Compound; Space group; Case; Functional; Remark; Result
wurtzite AlN; P63mc, no. 186; V_Al–Ca_Al center, net magnetization 1 μB (q = +1), 0 μB (q = 0); DD-r²SCAN; the same atoms are lower as another defect; "mass-weighted displacement ΔQ between the charge states (+1/0) 1.48 amu^½ Å; largest displacement of an atom between the charge states (+1/0) 0.12 Å"
ordered Hf0.5Zr0.5O2; Pc, no. 7; Rh_Hf, total magnetization (μB): 0 for q = -3, 1 for q = -4, metastable minimum for q = -3; r2SCAN meta-GGA; "it has rearranged away from the named sites; one charge is never the lowest (negative U); such energies were too low in their lab check"; vertical photoionization energy (electron release from charge -4) 2.04 eV
protolytic cleavage of a ligand from NbF5 by CH3C(O)OH yielding Nb(CH3C(O)O)F4 and HF in the gas phase; -; -; transition-state theory with Eckart tunneling on PBE0-D3(BJ)//ωB97X-D3(BJ); "the same calculation in ωB97M-V missed its lab check on rates; overstated, as the saddle lies below the reactants"; "log10 of the rate constant in cm³ molecule⁻¹ s⁻¹ (100 °C, high-pressure limit) -15.0; log10 of the rate constant in cm³ molecule⁻¹ s⁻¹ (200 °C, high-pressure limit) -15.0; log10 of the rate constant in cm³ molecule⁻¹ s⁻¹ (300 °C, high-pressure limit) -14.9; log10 of the rate constant in cm³ molecule⁻¹ s⁻¹ (400 °C, high-pressure limit) -14.8"
hexagonal La2O3; P-3m1, no. 164; O_i–Hf_La center, charge 0, spin 1/2, about Cs symmetry, nucleus: Hf with 5 O at 2.00 to 2.11 Å, part of the defect, 3.32 Å from the atom with the most spin; r²SCAN on HSE06 geometries; "this charge is never the stable one; the isotropic part lacks core polarization"; "isotropic ¹⁷⁷Hf hyperfine coupling a -8.86 MHz; axial ¹⁷⁷Hf hyperfine coupling b (A∥ = a + 2b) 1.85 MHz"
cyclo[C(O)CCH2CHCHCCHCH]_ad + O_ad → cyclo[C(O)CCHCHCHCCHCH]_ad + OH_ad on the (100) surface of Rh; -; -; r²SCAN+rVV10//rev-vdW-DF2; not checked against measurements; reaction energy (each species adsorbed separately) -0.08 eV
(101) face of alpha-cristobalite SiO2 carrying 4.9 hydroxyls per square nanometre as single silanols; -; "C atom (in C2H6Ga; bonded to 2 H, C and Ga) of the adsorbed product of the step O-GaEt2* → O-GaHEt* + CH2=CH2 (earlier: GaEt3 binds at O-H and loses Et as C2H6), coverage = 0.61/nm2"; PBEsol ΔSCF on r²SCAN+rVV10 geometries; "its lab check passed, but had no case like this; the product may have lower forms"; core-level C 1s binding energy (from the vacuum level of the adsorbate-free surface, calibrated to one measured line) 289.64 eV
Si_C near the interface of SiO2 on polar 4H-SiC faces, structure model 3; -; Si-coordinated site (CN = 4) in 4H-SiC, d = 0.7 Å from interface 1, (0001) Si face in contact with SiO2; HSE06 hybrid DFT; "one site in one model; this method missed its lab check; includes rebonding"; mass-weighted displacement ΔQ between the charge states (+2/0) 7.1 amu^½ Å
4H-SiC (P63mc) with Zn on 2.78% of the C sites (1.3×10²¹ cm⁻³); -; periodic array of neutral dopants, site beside 4 Si (hexagonal), at the undoped r2SCAN lattice, site symmetry 3m, no spin-orbit coupling; LAK on r²SCAN geometries; "not checked against measurements; another form is close in energy, and other methods may prefer it"; "shift of the valence band edge on doping (aligned at the host's cores) -0.158 eV; spectral weight kept by the valence band edge 78 %; share of the valence band edge on Zn 0.7 %; spin splitting of the valence band edge (minority minus majority) 0.033 eV; shift of the conduction band edge on doping (aligned at the host's cores) 0.030 eV; spectral weight kept by the conduction band edge 92 %"
amorphous In-Ga-Zn-O (In:Ga:Zn = 2:3:1); -; "O atom (neighbours Ga at 1.92 Å (which has 4 O), Ga at 1.93 Å (4 O), Zn at 2.22 Å (4 O), Zn at 2.25 Å (4 O); 1.72 Å from the defect) at an O vacancy (charge +2; the missing O was bonded to 2 Ga and 1 Zn; nearest metals Ga at 2.0 Å, Zn at 2.1 Å, Zn at 2.7 Å, Ga at 3.2 Å and Ga at 3.2 Å)"; LAK ΔSCF on r²SCAN geometries; "not checked against measurements; a learned potential made the glass; includes a lasting rearrangement of the glass; without the cell's charged background, about 0.2 eV higher per unit of positive charge"; core-level O 1s binding-energy shift (relative to its element's mean in the defect-free film) 1.16 eV
β-Si3N4(0001) surface with 6.0 OH/nm² and 6.0 NH/nm²; -; ordered monolayer of the silanetriol C12H25F3O3Si (O-H* + R-Si(OH)3 → O-Si(OH)2R* + H2O, R = 12,12,12-trifluorododecyl), 1-molecule cell, 2 molecules/nm²; rev-vdW-DF2; "this kind of calculation missed its lab check; such changes were mostly too negative; the silanes aren't cross-linked"; change in work function on coating (the step in the vacuum level, with no band bending) -0.28 eV
gas-phase protolysis SiH3N(CH3)2 + CH3CH(CH3)OH → SiH2(N(CH3)2)(OCH(CH3)2) + H2; -; -; ωB97X-D3(BJ); -; "Si-H distance (reacting bond in the first reactant) 1.49 Å; Si-H Mayer bond order (reacting bond in the first reactant) 0.95; Hirshfeld charge on the Si in the first reactant 0.34 e; H-O distance (reacting bond in the second reactant) 0.96 Å; H-O Mayer bond order (reacting bond in the second reactant) 0.98"
(100)-oriented MgO with a clean surface; -; ligand transfer O* + CF4 → O-CF3* + F*, which hands F to a top Mg atom (originally bonded to 5 O), simulation cell with a 1.41 nm² cross-section parallel to the surface; ωB97M-V//r²SCAN+rVV10; not checked against measurements; "adsorption energy before reaction (negative if bound) -0.26 eV; reaction energy (from the separated reactants to the product) -0.59 eV"
Zn2SnO4; P4122; interstitial W, in the growth that favours it most, with chemical potentials relative to the elements of -1.16 eV for W; r²SCAN with HSE06 band edges; "a lower state may be missing; the guest may have taken a host atom's site; an unsure finite-size correction; not checked against measurements"; "formation energy with Fermi level at valence band top (charge +6) -8.25 eV; formation energy with Fermi level at valence band top (charge +5) -7.39 eV"
amorphous gallium-zinc oxide (1:1 Ga:Zn); -; "Ga atom (with a share of the trapped electrons; neighbours O at 1.93, 1.93 and 1.96 Å; nearest metal Zn at 2.38 Å; 4.32 Å from the defect) at interstitial H (charge -1; as a hydroxyl; nearest metals Ga at 2.3 Å, Zn at 2.4 Å, Zn at 2.6 Å, Zn at 2.7 Å and Zn at 2.9 Å)"; LAK on r²SCAN geometries; "such values missed their lab check; a learned potential made the glass; metals trap two of the electrons"; "quadrupole coupling C_Q of ⁷¹Ga -26.7 MHz; field-gradient asymmetry η 0.69"
hydroxylated α-Al2O3 substrate, (0001) face, bridging OH site density 15.3 nm⁻²; -; "reaction O-H* + O-ZrCl3* → (O)2ZrCl2* + HCl (later ligand exchange; following O-H* + ZrCl4 → O-ZrCl3* + HCl; the grafted Zr is bonded to one O and two OH of the surface), cell cross-section 1.37 nm² parallel to the surface"; r²SCAN+rVV10; not checked against measurements; reaction energy (to the separated products, at the best site found) 1.56 eV
Ga1 In1 O4 Zn1; R3m, no. 160; vanadium at the indium position, ordered cell, defect charge +1, 1 unpaired e⁻, free-carrier scattering omitted, nd = 1e20 cm⁻³, isotropic average; r²SCAN + T-matrix and Boltzmann transport; "this method missed its lab check on dopants that give free carriers; leaves out scattering by the defect's spin or reorientation; the change in the bonds probably reaches beyond the atoms calculated; the real, disordered material conducts heat much less well"; lattice thermal conductivity at 300 K (with only the defect's mass change) 22.9 W/(m K)
Sb-substituted cubic SrTiO3 (Pm-3m) ([Sb] = 2.1×10²¹ cm⁻³, 12.5% of Ti sites); -; periodic dopants in charge state q = 0, undoped lattice parameters from r2SCAN, w/o SOC; HSE06 on r²SCAN geometries; "this method missed its lab check; forms that distort the whole host were lower"; "optical effective mass of the electrons 0.783 m_e; unscreened plasma energy 1.92 eV"
β-Ga2O3; C2/m; Be on Ga's site next to Ge on Ga's site, charge +1, spin 1/2, on the Ga site with 4 O at a mean 1.84 Å and the Ga site with 4 O at a mean 1.84 Å, about C1 symmetry; r²SCAN on HSE06 geometries; -; "net spin on all the Be atoms -0.01 electrons; net spin on all the Ga atoms -0.02 electrons; net spin on all the Ge atoms 0.00 electrons; net spin on all the O atoms 1.03 electrons"
(Y, V) co-doped monoclinic Hf0.5Zr0.5O2 (P21/c) with 9.38% Y and 9.38% V on the cation sites; -; relaxed lattice parameters and positions (zero stress), one Hf13Zr13Y3V3O64 SQS, no configurational averaging; DFT (PBEsol); "not checked against measurements; the polar phase is strongly distorted"; energy relative to the polar Pca21 phase -25.7 meV per formula unit
cyclo[CH2CH2CH2CHCH]* on Al/Ru-terminated RuAl(110); -; -; rev-vdW-DF2; -; "zero-point energy change on adsorption -0.02 eV; net Bader charge on the adsorbate -0.36 e; work function change on adsorption (one adsorbate per 1.01 nm²) -0.59 eV; highest harmonic wavenumber of the adsorbate 3012 cm-1"
H-free amorphous silicon oxycarbide with 9 at.% C (Si42C10O64 model); -; one NO molecule, at one cell's bottleneck, in a ring of 8 Si, 1 C and 7 O atoms, centred 2.29 Å from the nearest atom of the undisturbed glass, closest contact O to O 2.50 Å; rev-vdW-DF2 on r²SCAN+rVV10 geometries; "not checked against measurements; the glass is a bond-switching model; the search can miss sites where the gas takes an electron or reacts; the barrier is only a lower bound for its path"; "barrier to permeation (highest point of the easiest path through the glass, relative to the free gas) 0.55 eV; barrier to diffusion (highest point of the easiest path through the glass, relative to the lowest site) 0.91 eV"
gas-phase reaction MoOCl4 + SiCl(OSiH3)3 → Mo(OSi(OSiH3)3)Cl5; -; "second reactant: a molecular model of a chloride; surface modeled: silica"; transition-state theory with Eckart tunneling on ωB97M-V//ωB97X-D3(BJ); not checked against measurements; "log10 of the rate constant in cm³ molecule⁻¹ s⁻¹ (100 °C, high-pressure limit) -34.6; log10 of the rate constant in cm³ molecule⁻¹ s⁻¹ (200 °C, high-pressure limit) -30.9; log10 of the rate constant in cm³ molecule⁻¹ s⁻¹ (300 °C, high-pressure limit) -28.4; log10 of the rate constant in cm³ molecule⁻¹ s⁻¹ (400 °C, high-pressure limit) -26.6"
C2H5(a) → CH3CH(a) + H(a) on the Al-terminated (100) face of NiAl; -; -; r²SCAN+rVV10//rev-vdW-DF2; not checked against measurements; reaction energy (each species adsorbed separately) -0.12 eV
monoclinic HfO2; P21/c; Si on Hf's site next to Si on Hf's site, net spin 0 μB at charge -2 and 1 μB at charge -3, in a metastable form at charge -2; HISS; "a lower electronic state was found; one charge is never the lowest (negative U); the pair isn't bound at some charges; one vibration describes it poorly; the host also self-traps holes; such values missed their lab check"; emission width at 0 K (hole capture at charge -3) 0.42 eV
5-atom Mn cluster on H-terminated Ru(0001), H in fcc sites at full monolayer coverage; -; unreacted with the surface; r²SCAN+rVV10; "this method missed its lab check; a larger cell may hold a lower, longer shape; rests on an intact structure that is metastable against reacting with the surface"; energy of the heaped or upright form less the flat-lying form 0.63 eV
B-Nb2O5; -; Co_Nb; DD-RSH-CAM; -; "distance from the Co atom to its nearest neighbour, O (charge +3) 1.77 Å; displacement of the Co atom from the lattice site (charge +3) 1.47 Å; distance from the Co atom to its nearest neighbour, O (charge -1) 1.91 Å; displacement of the Co atom from the lattice site (charge -1) 0.20 Å; distance from the Co atom to its nearest neighbour, O (charge -2) 1.86 Å; displacement of the Co atom from the lattice site (charge -2) 0.16 Å"
Nb1 Si2; P6222, no. 180; freestanding NW (wire axis ∥ [2-1-10], D = 1.08 nm), wire stoichiometry Nb10Si20, 30 atoms in the 1D unit cell; r2SCAN meta-GGA; "partly reconstructed from the ideal cut; magnetic here, unlike the bulk, perhaps spuriously; functionals differ widely on its moments; its moments gain little, and may vanish with more k-points"; density of states at the Fermi level 0.430 states/(eV atom)
CCHCHCC adsorbed on Al/Ir-terminated IrAl(110) precovered with 15.6 Al per nm²; -; 1.02 nm² cell; optB88-vdW//rev-vdW-DF2; "the same calculation in rev-vdW-DF2 missed its lab check on clean surfaces; the surface itself rearranges"; "formation energy (against CH4(g) and H2(g)) 6.60 eV; change in adsorption energy from the clean surface (positive if weaker) -0.40 eV"
amorphous gallium-zinc oxide (5:1 Ga:Zn); -; "Ga atom (bonded to 4 O; 3.28 Å from the defect) at interstitial H (charge -1; as H on metal; nearest metals Ga at 1.6 Å, Ga at 1.6 Å, Ga at 2.9 Å, Ga at 3.0 Å and Ga at 3.3 Å)"; r2SCAN meta-GGA; "such values missed their lab check; a learned potential made the glass; usually not the lowest form at this charge"; "quadrupole coupling C_Q of ⁷¹Ga 9.3 MHz; field-gradient asymmetry η 0.16"
3C-SiC; F-43m; Al on Si's site next to B on C's site, 3C polytype, charge -1, spin 1/2, about C3v symmetry, nucleus: Al with 3 C at 1.96 Å and 1 B at 2.13 Å, part of the defect, 2.13 Å from the atom with the most spin; HSE06 hybrid DFT; the isotropic part lacks core polarization; "principal ²⁷Al hyperfine value (smallest in size) 47.3 MHz; principal ²⁷Al hyperfine value (middle in size) 47.3 MHz; principal ²⁷Al hyperfine value (largest in size) 134 MHz"
wurtzite BeO; P63mc; C on Be's site, charge -2, C relaxed off the site, like an interstitial beside a vacancy, no free-carrier scattering, 1e20 defects/cm³, averaged over directions; r²SCAN + T-matrix and Boltzmann transport; "this method missed its lab check on dopants that give free carriers; the defect's scattering is probably a little low"; "lattice thermal conductivity at 300 K (free paths limited by boundaries to 20 nm) 35.5 W/(m K); lattice thermal conductivity at 300 K (free paths limited by boundaries to 100 nm) 63.8 W/(m K); lattice thermal conductivity at 300 K (free paths limited by boundaries to 1000 nm) 93.4 W/(m K)"
amorphous In-Ga-Zn oxide (In:Ga:Zn = 1:1:2); -; "Ga atom (with a share of the trapped electrons; neighbours O at 1.88, 1.91 and 1.92 Å; nearest metal Zn at 2.58 Å; 1.63 Å from the defect) at an O vacancy with one H 2.2 Å away (charge -1; as H on metal; the missing O was bonded to 2 Ga and 1 Zn; the metals nearest to the vacant site are Ga at 1.6 Å, Zn at 1.7 Å, Ga at 2.7 Å, Zn at 3.1 Å and Zn at 3.2 Å)"; HSE06 ΔSCF on r²SCAN geometries; "not checked against measurements; a learned potential made the glass; metals trap two of the electrons, and in HSE06 such forms are almost never as stable as charge +1; includes a lasting rearrangement of the glass; without the cell's charged background, about 0.2 eV higher per unit of positive charge"; core-level Ga 2p binding-energy shift (relative to its element's mean in the defect-free film) -0.59 eV